O/Pt(1 ML)/Ir(111) (30 L O$_2$ dosed at 400 K) by BEEF-vdW (VASP) -> differential O adsorption energy at the final coverage -0.546 eV, average O adsorption energy -0.474 eV
oxygen on a monolayer of Ru on Pt(111), after 30 L of O2 at 400 K by the mean of r²SCAN and BEEF-vdW -> differential O adsorption energy at the final coverage -2.27 eV, average O adsorption energy -2.67 eV